{"formula": "ZnAl4S7", "sg": "Pmn21", "xc": "r²SCAN+rVV10", "root-mean-square displacement of Zn along one axis at 0 K [Å]": 0.053, "root-mean-square displacement of Al along one axis at 0 K [Å]": 0.053, "root-mean-square displacement of S along one axis at 0 K [Å]": 0.056}
{"formula": "LaTaN3", "sg": "Cm, No. 8", "xc": "DFT-r2SCAN", "root-mean-square displacement of La along one axis at 0 K [Å]": 0.033, "root-mean-square displacement of Ta along one axis at 0 K [Å]": 0.027, "root-mean-square displacement of N along one axis at 0 K [Å]": 0.054}